formula  case  functional  remark  result
dried amorphous SiO2 surface exposing strained silicon atoms and bearing 1.4 free OH groups per square nanometer  gain peak (mostly the antisymmetric C-H stretch of CH3 bonded to Si) in the infrared difference spectrum (after less before, reacting groups only, field normal to the surface, 20 cm-1 line width) of the step O-H* + SiMe3(NMe2) → O-SiMe3* + HNMe2, 1.5 nm² cell  r2SCAN+rVV10  such values missed their lab check in r2SCAN+rVV10; one small patch, and a learned potential made the glass; the product may have lower forms  harm. freq. 3101 1/cm
Si(001)-(2×1) surface terminated with hydrogen except at the reaction site  band of the symmetric Ge-H stretch of GeH3 bonded to Si (one mode per cell) at the reacting site after the step Ge2H6(g) → GeH3* + GeH3* (at neighbouring atoms of two dimers in one row (bare Si and bare Ge)), 2.4 nm² cell  r2SCAN+rVV10  the product may have lower forms  harm. freq. 2124 1/cm; anharmonicity-corrected wavenumber (Morse model) 2046 1/cm; harmonic wavenumber with deuterium substituted for hydrogen 1506 1/cm
hydroxylated m-HfO2(001) (7.6 μ-OH per nm²)  band of the skeletal bend at OH bonded to two Hf (mixed with the antisymmetric Hf-O stretch of OH bonded to two Hf; bend of OH bonded to two Hf; one mode per cell) at the reacting site before the step O-H* + HfCl4 → O-HfCl3* + HCl, 1.1 nm² cell  GGA-PBEsol  such values missed their lab check in r2SCAN+rVV10; less sure, as it couples to atoms that were held  harm. freq. 507 1/cm
hydroxylated α-Al2O3(0001), with 15.3 bridging OH per nm²  band of the symmetric Si-C stretch of CH3 bonded to Si (one mode per cell) at the reacting site after the step O-H* + SiMe3(NMe2) → O-SiMe3* + HNMe2, 1.4 nm² cell  r2SCAN+rVV10  such values missed their lab check in r2SCAN+rVV10; the product may have lower forms  harm. freq. 647 1/cm
(0001)-oriented β-Si3N4 with 6.0 NH2 and 6.0 NH surface species per nm²  band of the rock of CH3 bonded to Si (mixed with the antisymmetric Si-C stretch of CH3 bonded to Si; the 3rd highest in wavenumber of 3 such; one mode per cell) at the reacting site after the step N-H* + SiMe2(NMe2)2 → N-SiMe2(NMe2)* + HNMe2, 1.5 nm² cell  GGA-PBEsol  such values missed their lab check in r2SCAN+rVV10; the product may have lower forms  harm. freq. 652 1/cm
4H-SiC(0001), with one H on each top Si atom  band of the bend of SiH bonded to three C (10 modes per cell) at the reacting site before the step Si-H* + HfCl4 → Si-HfCl3* + HCl, 1.0 nm² cell  r2SCAN+rVV10  -  intensity-weighted average harmonic wavenumber 782 1/cm; harmonic wavenumber with deuterium substituted for hydrogen 580 1/cm
Si0.5Ge0.5(100)-(2×1), with one H on each dimer atom  band of the bend of SiH bonded to three Ge (mixed with the bend of SiH bonded to two Ge and Si; 2 modes per cell) at the reacting site before the step Si-H* + Hf(NMe2)4 → Si-Hf(NMe2)3* + HNMe2, 1.2 nm² cell  rev-vdW-DF2  one random arrangement of the alloy  intensity-weighted average harmonic wavenumber 574 1/cm